Compound	Space group	System	Theory	Remark	Result
Al2PSb	P3m1	-3% uniaxial strain along [11-20]	DFT-LDA	doubtful: the gap is so narrow that the bands may be crossed or inverted	calculated band gap 0.0 eV
Mg4GeSe5	I4/m, no. 87	-	WC	-	hole mass (harmonic mean over directions) 0.231 m_e
ordered Sn0.625Si0.375	Amm2, no. 38	-	HSE06 hybrid DFT	-	volume 29 Å³ per atom
V2MoRu	P4/mmm, no. 123	-	MACE-MPA-0 (machine-learned potential)	-	lowest optical phonon at the zone centre (negative if imaginary) 135.6 cm⁻¹
CaCdSn2O6	Imm2, no. 44	-	TASK	-	mean electron effective mass 0.30 electron masses
AgAuCl4	C2/c, no. 15	(001) in-plane biaxial strain of +1%	SOGGA11-X	-	calculated band gap 3.8 eV
Zn5Ga2S8	I-4m2, no. 119	-	DFT (PBEsol)	-	hole mass (harmonic mean over directions) 0.468 m_e; shear modulus (Hill average) 32.79 GPa; Young's modulus (Hill average) 84.01 GPa; elastic constant C11 111.1 GPa; elastic constant C12 26.92 GPa
AlBAs2	P-4m2	-	DFT (PBEsol)	-	volume 18 Å³ per atom
TiRhGe	P63/mmc, no. 194	-	PET-OMAD-S (machine-learned potential)	-	lowest optical phonon at the zone centre (negative if imaginary) 87.54 cm⁻¹
YRh2NiB	P4/mmm	-1% uniaxial strain along [100]	HSE06 hybrid DFT	-	lowest optical phonon at the zone centre (negative if imaginary) 109.5 cm⁻¹
Ba2CaC3N6	C2/m	-	WC	doubtful: it includes the strain energy of another functional's geometry	energy of mixing from CaCN2 and BaCN2 in the R-3m structure 8.793 meV/atom
ThOsH6	R-3m, no. 166	(10-10) in-plane biaxial strain of +1%	LDA+SOC	-	calculated band gap 1.9 eV
Hf5GaN4	I4/m	at 6 GPa	PET-MAD-S 1.6 (machine-learned potential)	-	volume 13 Å³ per atom
LaY3Pd4O10	Pm, no. 6	+2.4% (001) biaxial strain, out-of-plane dimension fixed	HSE06 hybrid DFT	-	calculated band gap 2.7 eV
ordered LiSrP0.5As0.5	P-6m2, no. 187	-	HLE16	-	mean electron effective mass 0.50 electron masses
TaInS2	P-6m2, no. 187	uniaxial strain ε = -1.2% along [0001]	HSEsol	-	volume 20 Å³ per atom